Within DFT-r2SCAN, In_Al point defect close to the interface of amorphous Al2O3 on amorphous InGa3Zn2O8 (z = 2.3 Å into a-Al2O3 (z = 0 at interface 2), bonding neighbors: 4 O) (remark: one site in one model; a metastable level in HSE06; the glass itself may hold the carrier; the same calculation in HSE06 missed its lab check) is found to have a +1/0 trap level above the valence band edge of amorphous InGa3Zn2O8 of 0.32 eV. Within PBEsol on r²SCAN geometries, Re_Ru in Ru-Al compound Ru2Al3 [I4/mmm, no. 139] (Δμi ≤ 0 and vacancy E_f ≥ 0 as the only bounds on the rich limits, no limits from other compounds) (remark: not checked against measurements) is found to have a defect formation energy of dissolved Re, Ru-rich chemical potentials, bulk Re reference of 1.79 eV and a defect formation energy of dissolved Re, Al-rich chemical potentials, bulk Re reference of 0.12 eV. Within binary-encounter-Bethe (BEB) theory on G0W0 levels//ωB97X-D3(BJ), gaseous IrClBr (name: bromochloroiridium) (remark: not checked against measurements) is found to have a Maxwell-averaged electron ionisation rate coefficient ⟨σv⟩ at Te = 2 eV of 3.8e-16 m³/s, a Maxwell-averaged electron ionisation rate coefficient ⟨σv⟩ at Te = 3 eV of 3.2e-15 m³/s, a Maxwell-averaged electron ionisation rate coefficient ⟨σv⟩ at Te = 5 eV of 2.1e-14 m³/s and a Maxwell-averaged electron ionisation rate coefficient ⟨σv⟩ at Te = 10 eV of 1e-13 m³/s. The reaction O-SnCl3* + NH3 → O-SnCl2(NH2)* + HCl (co-reactant's ligand exchange; following O-H* + SnCl4 → O-SnCl3* + HCl; the grafted Sn is bonded to one O of the surface) on α-cristobalite SiO2(101) with 4.9 single silanols per nm² (1.63 nm² cell) was studied in r²SCAN+rVV10, where its slab HOMO energy vs. vacuum before reaction equals -8.24 eV, its position of the initial slab's lowest empty electronic state relative to E_vac equals -3.89 eV and its change in the slab's outward dipole per supercell on going from the initial surface to the saddle point equals 0.29 e Å. Within r²SCAN on r²SCAN+rVV10 geometries, a surface Si atom (bonded to 4 Ti and 3 Si, and to N of the adsorbate; 0.1 Å below the adsorbate-free surface's top heavy atom) beside intact adsorbed NH on bare TiSi2 (001) substrate (C54 phase) (adsorption density 0.64 nm⁻²) (remark: the thin slab distorts; the surface is metastable, as it has a lower form) is found to have an initial-state Bader charge of Si (no core hole) of 0.23 e and a Bader charge of Si with the core hole (hole charge included) of -0.32 e. Within r²SCAN+rVV10//rev-vdW-DF2, the surface step Ti(CH3)Cl3* + H* → Ti(CH3)Cl2* + HCl* on the N/Ti-terminated (100) face of TiN (remark: the same calculation in rev-vdW-DF2 missed its lab check; freeing the products takes more than this barrier; the path's real top is probably higher; only an estimate, as no saddle converged; a reactant or product has no intact minimum) is found to have an energy barrier measured from the isolated adsorbed reactants of 2.46 eV. Within DFT-HSE06, H_i close to the Ge(001)–SiO2 boundary (depth of 1.0 Å in amorphous SiO2 from interface 2, 1 O neighbor(s) in charge state +1, 1 Ge neighbor(s) in charge state -1) (remark: one site in one model; the H stays a proton, with its electrons on the stack's own atoms) is found to have a total spin magnetization in charge state 0 of 1 Bohr magnetons, a distance from the H atom to its nearest bonded neighbor, O, in the 0 charge state of 0.965 Å, an intrinsic atomic orbital (IAO) partial charge of H in charge state 0 of 0.42 e and a maximum Hirshfeld spin moment on a single atom (Ge), charge state 0 of 0.38 Bohr magnetons. A nearest-neighbor H_i–Al_Si pair in β-silicon nitride (spin state with total moment 0 μB for defect charge 0 and 1 μB for defect charge -1, metastable form of the defect at charge 0) was studied in DD-r²SCAN (remark: a lower electronic state was found; one charge is never the lowest (negative U); such values missed their lab check), where its Franck–Condon energy EFC in final charge state 0, from the ground-state geometry of initial charge state -1 equals 4.79 eV. Within G0W0@ωB97X-D3(BJ)//ωB97X-D3(BJ), gaseous SbH(tBu)2 (name: bis(tert-butyl)hydridoantimony) (remark: not checked against measurements) is found to have an IE of occupied level 14, numbered from the top with degenerate levels merged of 18.0 eV, an IE of occupied level 15, numbered from the top with degenerate levels merged of 18.8 eV, an IE of occupied level 16, numbered from the top with degenerate levels merged of 22.3 eV and an IE of occupied level 17, numbered from the top with degenerate levels merged of 25.2 eV. A nearest-neighbor Ti_Hf–S_O pair in monoclinic hafnium oxide [P21/c, no. 14] (charge -2, spin 1, on the O site with 3 Hf at a mean 2.08 Å, about C1 symmetry, nucleus: O with 3 Hf at 2.10 to 2.19 Å and 1 Ti at 2.28 Å, 2.28 Å from the atom with the most spin) was studied in r²SCAN on HSE06 geometries (remark: in a test radical the isotropic part was over 25% off the all-electron value), where its isotropic ¹⁷O HFCC equals 0.28 MHz and its anisotropic ¹⁷O hyperfine coupling constant b (A∥ = a + 2b) equals -0.62 MHz. An O atom (bonded to 1 Si at 1.68 Å and 2 In at 2.11 to 2.29 Å; 2.8 Å from the defect's centre; 0.3 Å into the amorphous SiO2 from the interface) at an O vacancy with added Cl (charge +1; 1.5 Å into the amorphous InGaZnO4 from the interface) in a stack of SiO2 on InGaZnO4 (both amorphous) was studied in HSE06 ΔSCF (remark: atoms' shifts narrowly missed their lab check; one small model of the interface; includes this model's interface dipole), where its O 1s core-level shift with respect to the mean binding energy in the interior of a-InGaZnO4 without the defect equals 1.99 eV. A Zn atom (neighbours O at 1.92, 1.96, 2.05 and 2.13 Å; nearest metal Zn at 2.59 Å; 3.98 Å from the defect) at interstitial H (charge +1; as a hydroxyl; nearest metals Zn at 2.3 Å, Zn at 2.4 Å, Ga at 2.5 Å, Zn at 2.6 Å and Ga at 2.7 Å) in amorphous In-Ga-Zn oxide (In:Ga:Zn = 1:3:6) was studied in DFT-r2SCAN (remark: not checked against measurements; a learned potential made the glass; without the cell's charged background, about 0.2 eV higher per unit of positive charge; with the core hole its sign may differ), where its ΔEB(Zn 1s, initial state) with respect to the pristine-film Zn average equals 0.40 eV and its defect-induced initial-state shift in the Zn 1s binding energy of the same atom equals 0.50 eV. the aqueous cleavage of the Si-Si bond of SiHF-Si on an edge of a ten-atom cage cut from silicon and capped with H, as on a (100) face (a cluster model of silicon) by HF2⁻ with NH4⁺ (3 further explicit waters, etchant at 1 mol/L, its parts already together, associative path) was studied in ωB97M-V/C-PCM//B3LYP-D4 (remark: this method missed its lab check; no saddle was found, so a constrained structure stands in for it), where its Gibbs free energy ΔG at 25 °C of the second transition state, in which the Si–Si bond breaks, referenced to infinitely separated reactants equals 63.0 kJ/mol. Within rev-vdW-DF2, solid Gd(C13H23)3 (C13H23 has SMILES C=C(C=C([CH2-])C(C)(C)C)C(C)(C)C) (molecular crystal, P-1 symmetry, primitive-cell Z = 2, hypothetical structure with the Nd analogue as template) is found to have a density of 1.266 g/cm³. a single Cl atom inserted into amorphous Ta50C25N25 (mean over cells, migration-limiting transition state of the easiest endless route) was studied in DFT-r2SCAN (remark: a learned potential made the glass), where its nearest-neighbour distance of Cl equals 2.36 Å and its CN(Cl) equals 8. Within r²SCAN on HSE06 geometries, Co_Hf in hafnon (hafnium silicate) (charge +1, spin 3, about C1 symmetry, nucleus: Si with 4 O at 1.59 to 1.67 Å, 3.34 Å from the atom with the most spin) (remark: a lower, rearranged state exists; the ground state is unsure; the isotropic part lacks core polarization) is found to have a ²⁹Si isotropic hf coupling (Axx + Ayy + Azz)/3 of 4.88 MHz and an A_dip(²⁹Si) (A∥ = A_iso + 2A_dip) of -0.25 MHz. Within DFT-HSE06, Sr_Bi in paraguanajuatite (bismuth selenide) (remark: this method missed its lab check) is found to have an upper limit of the stable charge-state range of 0.00 e and a lowest value of q among the stable charge states of -1 e. Within vdW-DF2, Ta(NtBu)(NEt2)3 adsorbed on bare Ti(0001) (molecularly adsorbed at 0.64 per nm²) (remark: at best metastable, as a reacted form is lower in r2SCAN+rVV10) is found to have a shortest Ta-Ti bond length between adsorbate and surface of 3.03 Å. The band of the Ga-C stretch of CH3 bonded to Ga and Mo (one mode per cell) at the reacting site after the step GaMe3 → GaMe2* + Me* on bare Mo(110) (1.1 nm² cell) was studied in r²SCAN+rVV10 (remark: such values missed their lab check in r2SCAN+rVV10; the product may have lower forms), where its wave number (harmonic) equals 451 1/cm and its harmonic frequency of the deuterated isotopologue (D replacing H) equals 405 1/cm. Pca2₁ Hf0.5Zr0.5O2 with Sc on 6.25% and P on 6.25% of the cation sites (at zero stress, single quasirandom Hf14Zr14Sc2P2O64 supercell without domain walls, tensor axes: 1 long axis, 3 along P (P = 0 in fluorite)) was studied in DFT (LDA) (remark: not checked against measurements; linear only in small strains; functionals disagree widely), where its e33 equals -0.70 C m⁻². interstitial O near the interface of SiO2 on Si0.75Ge0.25(001) strained to Si (1.0 Å into the Si0.75Ge0.25 from interface 2, bonded to 2 Si at charge 0, Fermi level at the VBM of Si0.75Ge0.25, against O2 molecules) was studied in HISS (remark: one site in one model; not checked against measurements), where its E^f (q = 0) equals -4.08 eV. A nearest-neighbor Mg_Ga–Ga_As pair in zinc-blende gallium arsenide (charge +3, atom: As with 4 Ga at 2.49 to 2.53 Å and 1 Mg at 2.74 Å, 2.7 Å from the defect) was studied in r²SCAN ΔSCF (remark: such values missed their lab check; one k-point can split like atoms by about 0.3 eV), where its As 3d binding energy shift with respect to the pristine bulk equals 0.78 eV, its initial-state component of the arsenic 3d XPS chemical shift, referenced to the defect-free host equals 0.89 eV and its core-hole screening component of the arsenic 3d XPS chemical shift vs. the defect-free crystal equals -0.11 eV. Within ωB97M-V//ωB97X-D3(BJ), the reactant complex of the gas-phase abstraction ScCp2Cl + GeH3 → ScCp2 + GeH3Cl (spin-1/2 state) (remark: not checked against measurements) is found to have an enthalpy minus the summed enthalpies of the isolated reactants, all at 298 K of -30.5 kJ/mol. Within RPBE, Ti at the coincidence interface of Rh(111) with N-terminated wurtzite AlN(000-1) (one solute atom per 0.75 nm², matched at 4:3 surface cells, rotated by 30°, AlN strained by -0.1% and -0.1%) (remark: not checked against measurements; an idealized interface, with no sites tried inside the AlN) is found to have a lowest segregation energy, referenced to a substitutional site in bulk Rh (negative values favour segregation) of -0.88 eV.